First-principles data

We ran PBEsol+SOC on BaZn3Si (space group R3m) and found that its calculated energy band gap is 0.00 eV.
When Ba3InO4F (space group I4/mcm) is calculated with DD-r2SCANH, the calculated lowest direct bandgap is 6.033 eV.
When BaRuAs (space group P4/nmm) (-1% biaxial strain in the (001) plane) is calculated with HSE06 hybrid DFT, the electronic DOS in a window of about ±0.2 eV centered on the Fermi energy is 0.478 states/eV per atom, the E(ε) − E(0) is 2.414 meV per atom and the average of the two in-plane principal stresses (tension taken as positive) is -1.396 GPa.
When AgCuGa2 (space group I4/mmm) is calculated with r2SCAN meta-GGA, the basal-plane ρλ is 6.843 10⁻¹⁶ Ω m² and the ρ × λ parallel to the c axis is 8.526 10⁻¹⁶ Ω m².
When 1T-NbSe2 (space group P-3m1) (+1.5% uniaxial strain along [1-100], other dimensions held) is calculated with GFN1-xTB (tight binding), the lowest q = 0 optical phonon frequency ν_opt (minus sign if imaginary) is 96.19 cm-1.
We ran DFT (PBEsol) on Fe2AlGa3O8 (space group R-3m) (remark: not the ground state) and found that its enthalpy of formation is -1.82 eV per atom.
We ran DFT-LDA on BaAlSb2O8 (space group P-3m1) (remark: without LO-TO splitting) and found that its ω_max(Γ) is 866 cm-1.
When WC-type NbN (space group P-6m2) (-3% (10-10) biaxial strain) is calculated with DFT-LDA, the calculated energy band gap is 0.00 eV. Experiment gives unstrained NbN (phase not stated) a band gap of 0 eV (a metal, no gap).
When WRu2In (space group P4/mmm) is calculated with r2SCAN meta-GGA, the basal-plane ρλ is 8.050 10⁻¹⁶ Ω m² and the ρ × λ parallel to the c axis is 7.626 10⁻¹⁶ Ω m².
When ZrVN2 (space group P-6) is calculated with r2SCAN meta-GGA, the average volume per atom is 11.1 Å³/atom.
We ran optB88-vdW on Hf3Ta3Sn2 (space group R32) and found that its calculated energy band gap is 0.00 eV.
We ran DFT (PBEsol) on Hf4AsPTe4 (space group C2/m) and found that its calculated energy band gap is 0.00 eV.
We ran DFT (PBEsol) on AgTeF6 (space group Fm-3m) (+0.8% biaxial strain in the (111) plane) and found that its average volume per atom is 19.7 Å³/atom.
When 8H-SiC (-0.5% (0001) biaxial strain) is calculated with PET-OMat-S (machine-learned potential), the lattice thermal conductivity at 300 K, averaged over x, y and z is 330.9 W m⁻¹ K⁻¹, the lattice thermal conductivity κ_⊥ (normal to c) at 300 K is 372.9 W m⁻¹ K⁻¹, the lattice thermal conductivity κ_L along c at 300 K is 246.7 W m⁻¹ K⁻¹ and the directionally averaged lattice thermal conductivity at 300 K without isotope scattering is 373.3 W m⁻¹ K⁻¹. In the lab, unstrained SiC (4H, P63mc) shows a thermal conductivity of 4.9 W/(cm K) (300 K) and a thermal conductivity of 345 W/(m K) (single crystal, along c, 300 K, semi-insulating). In the lab, unstrained SiC (hexagonal α, P63mc) shows a thermal conductivity of 490 W/(m K) (single crystal, in the basal plane, 298 K).
We ran DFT (PBEsol) on Ta3Ir (space group Pm-3n) (on the lattice of Mo3Ir) and found that its calculated energy band gap is 0.00 eV. Measurements on unstrained Ta3Ir (A15, Pm-3n) find a band gap of 0 eV (a metal, no gap).
We ran PBEsol+SOC on CoNi2Cu (space group R-3m) and found that its electronic DOS in a window of about ±0.2 eV centered on the Fermi energy is 1.095 states/eV per atom, its maximum spin magnetic moment on a single atom is 1.661 Bohr magnetons and its largest single-atom μ_orb (magnitude) is 0.078 Bohr magnetons.
We ran MS-B86bl on BaCaBi2O4I2 (space group Amm2) (+3% biaxial strain in (001), no Poisson relaxation) and found that its calculated energy band gap is 3.00 eV.
When Zn2AlGa3O8 (space group R-3m) is calculated with DFT (PBEsol), the effective mass of electrons is 0.26 mₑ.
We ran DFT (PBEsol) on Mg3Zn3S2TeSe3 (space group Cm) and found that its average volume per atom is 23.9 Å³/atom.
When SrHfAu2 (space group P4/mmm) is calculated with DFT-LDA, the enthalpy of formation is -0.54 eV per atom.
When RaS (space group Fm-3m) is calculated with r2SCAN meta-GGA, the static dielectric constant ε_0 is 13.2.
When NbRhSn (space group F-43m) (+1.5% uniaxial strain along [111]) is calculated with HSE06 hybrid DFT, the calculated energy band gap is 1.33 eV.
We ran MACE-MPA-0 (machine-learned potential) on Sr4SnTe5 (space group I4/mmm) and found that its arithmetic mean of the Voigt and Reuss shear moduli is 21.05 GPa, its E_Hill is 52.93 GPa, its single-crystal elastic constant C11 is 64.11 GPa, its single-crystal elastic constant C12 is 32.34 GPa, its single-crystal elastic constant C13 is 12.07 GPa and its single-crystal elastic constant C33 is 85.98 GPa.
We ran PET-OMat-S (machine-learned potential) on Gd2Ni2Si5Ge (space group Amm2) and found that its compression modulus is 105 GPa.
When Ti2HgI2Br2 (space group C2/m) is calculated with rVV10, the calculated energy band gap is 0.19 eV.
When Cu3TaS3Se (space group R3m) is calculated with GW (G0W0 from r2SCAN), the calculated lowest direct bandgap is 3.017 eV.
We ran r2SCAN-L on Co2NiCdN (space group P4/mmm) (using the Co2NiZnN cell parameters) and found that its magnetization M is 0.48 μ_B/atom.
We ran DFT-LDA on Ti5MoAu2 (space group P-4m2) and found that its calculated energy band gap is 0.00 eV.
When CdHg2Zn2Se5 (space group R3m) (+3.6% (0001) biaxial strain) is calculated with r2SCAN meta-GGA (remark: without LO-TO splitting), the ω_max(Γ) is 218 cm-1.
When Ti2WNbC4 (space group P4mm) is calculated with DFT-LDA (remark: doubtful: it includes the strain energy of another functional's geometry), the enthalpy of formation is -0.67 eV per atom.
When InSeF (space group P6_3mc) is calculated with SCAN, the m_h* (harmonic average over directions) is 0.168 mₑ.
When ZnNbCu4 (space group F-43m) (using the MgNbCu4 cell parameters) is calculated with DFT (PBEsol), the calculated energy band gap is 0.00 eV.